Within r²SCAN, phenacite-type Ge$_3$N$_4$ is found to have a formation energy of -0.16 eV/atom. Experimentally, Ge3N4 (phase not stated) has a formation enthalpy of -65.27 kJ/mol, or -0.09664 eV/atom (298 K).
Within r²SCAN, CuZrO$_3$ [P$\bar{1}$, No. 2] is found to have a density of 5.89 g/cm³, an energy above competing phases of 70 meV/atom and a cohesive energy of 6.10 eV/atom.
RhZn3 [Fm-3m] was studied in the learned potential PET-MAD, at its own relaxed structure and not DFT's, where its volume in a learned potential, at its own relaxed structure equals 13.50 Å³ per atom, its formation energy in a learned potential, at its own relaxed structures equals -0.309 eV per atom and its energy above rivals in a learned potential, at its own relaxed structures equals 91 meV per atom.
Bi2Fe2O5 [Cmce] was studied in r2SCAN+U+rVV10, where its calculated least direct gap equals 1.99 eV.
Within r²SCAN, TiMn$_4$Co$_8$Si$_3$ [Pm$\bar{3}$m, No. 221] is found to have a shear modulus of 123 GPa and a Young's modulus of 312 GPa.
Within r2SCAN+rVV10, CuInZrTe$_4$ [P3m1, No. 156] is found to have a volume of 30.7 Å³/atom.
NaMgIrH$_6$ [F$\bar{4}$3m, No. 216] (start: r²SCAN) was studied in GW (G₀W₀@r2SCAN), where its calculated band gap equals 5.68 eV.
MgSn$_2$VO$_6$ [R$\bar{3}$, No. 148] was studied in r2SCAN+U, where its formation energy equals -2.21 eV/atom.
BaAl3Ge [I4mm] was studied in r²SCAN, where its density equals 4.19 g/cm³, its cohesive energy equals 3.66 eV/atom and its states at Fermi level equals 0.421 per eV per atom.
Within r²SCAN, ZnInSnSb$_3$ [P3m1, No. 156] is found to have a calculated band gap of 0.00 eV.
Ag$_3$SbO$_3$ [R$\bar{3}$, No. 148] was studied in r2SCAN+rVV10, where its density equals 7.79 g/cm³, its energy above competing phases equals 19 meV/atom, its cohesive energy equals 3.81 eV/atom and its states at Fermi level equals 0.08 per eV per atom.
Within PET-MAD, harmonic, on a structure that the potential relaxed and DFT didn't, SrMg2Ge [Cmcm] is found to have a lowest optical phonon at Γ (negative if imaginary) by a learned potential of 83 cm⁻¹, a highest phonon at Γ without the LO shift by a learned potential of 259 cm⁻¹, a lowest phonon among the waves that double the cell (negative if imaginary) by a learned potential of 53 cm⁻¹, a most imaginary phonon (negative, or 0 if there is none) by a learned potential of 0 cm⁻¹, a top of the phonon spectrum by a learned potential of 278 cm⁻¹ and a mean phonon frequency by a learned potential of 156 cm⁻¹.
LaYIrO$_5$ [Cm, No. 8] was studied in r²SCAN, where its net magnetic moment equals 0.00 μB/atom.
Within r²SCAN, ZnMo6N6 [Fm-3m] is found to have a shear modulus of 171 GPa and a Young's modulus of 435 GPa.
Within r²SCAN, NiGa [P6/mmm, No. 191] is found to have a bulk modulus of 147 GPa.
Within r²SCAN, Ti3Nb5S12 [P321] (remark: the magnetic order is undecided) is found to have a net magnetic moment of 0.08 μB/atom.
Within r²SCAN, BaFeSn [P$\bar{1}$, No. 2] is found to have a density of 5.71 g/cm³, an energy above competing phases of 63 meV/atom, a cohesive energy of 3.82 eV/atom and a states at Fermi level of 0.47 per eV per atom.
Within r²SCAN, TcMn$_6$Os [Amm2, No. 38] is found to have a shear modulus of 63 GPa and a Young's modulus of 162 GPa.
SrBiRuO6 [P312] was studied in HSE06, where its volume equals 14.8 Å³/atom.
Within r²SCAN, CuGe$_2$O$_5$ [P2/m, No. 10] is found to have a volume of 9.6 Å³/atom.
GeS$_4$ [P2$_1$, No. 4] was studied in r2SCAN+rVV10, where its density equals 2.52 g/cm³, its energy above competing phases equals 12 meV/atom and its cohesive energy equals 3.50 eV/atom.
CuMgFeO$_4$ [Imma, No. 74] was studied in r2SCAN+U, where its formation energy equals -1.65 eV/atom.
Within r2SCAN+rVV10, a (201) slab of SnSe$_2$ [Pa$\bar{3}$, No. 205] (remark: perhaps lowered by a distortion) is found to have a surface energy of 0.21 J/m2.
Within r²SCAN, CoAlB3O7(OH) [P-43m] is found to have a formation energy of -2.31 eV/atom.